LAK on r2SCAN geometries predicts that an O atom (bonded to 2 In and 2 Zn; 2.98 Å from the defect) at an O vacancy (charge 0; the missing O was bonded to 1 Ga and 2 Zn; nearest metals Ga at 1.6 Å, Zn at 1.7 Å, Zn at 1.8 Å, In at 3.0 Å and Ga at 3.4 Å) in amorphous In-Ga-Zn-O (In:Ga:Zn = 5:1:3) (remark: such values missed their lab check; a learned potential made the glass) has a ¹⁷O quadrupolar coupling constant C_Q of 2.34 MHz.

PBEsol + SOC + Landauer transport gives the asymmetric 52.2° grain boundary (3 -4 0)/(2 -11 10) (Σ75) in CsCl-type IrAl (remark: the same calculation in r2SCAN missed its lab check on pure metals' clean boundaries; a form of nearly equal energy has another resistance; may not be converged) a Sharvin-corrected specific resistance of 9.67 fΩ m², an average electron reflection coefficient, incident from the (3 -4 0) grain of 74.6 %, an average electron reflection coefficient, incident from the (2 -11 10) grain of 74.9 % and a ballistic Landauer conductance per unit area of 0.07732 ×10¹⁵ S/m².

HSE06 on r2SCAN geometries predicts that an O atom (neighbours Ga at 1.87 Å (which has 4 O), Zn at 1.93 Å (4 O), In at 2.06 Å (3 O); 3.46 Å from the defect) at an O vacancy (charge +1; the missing O was bonded to 1 In, 1 Ga and 2 Zn; nearest metals In at 1.8 Å, Zn at 2.4 Å, Zn at 2.4 Å, Ga at 2.7 Å and Zn at 3.4 Å) in amorphous In-Ga-Zn-O (In:Ga:Zn = 1:1:2) (remark: a learned potential made the glass; this form is never the stable one in HSE06) has a s contribution to the local spin moment in the PAW sphere of 0.004 electrons and a p contribution to the atom's net spin in its projector augmented-wave (PAW) sphere of 0.061 electrons.

RPBE gives isolated Ru_ad on Ta(110) (biaxial tension, ε = 3%) (remark: the same calculation in r2SCAN+rVV10 missed its lab check on metal adatoms) an adsorption energy relative to the free atom (negative = bound) of -6.399 eV.